DFT results

DFT-PBE run on La-Au-Ag-Al compound La2Au4AgAl (#166) finished: near-Fermi-level density of states (DOS, window half-width ≈ 0.2 eV) = 0.503 states/eV per atom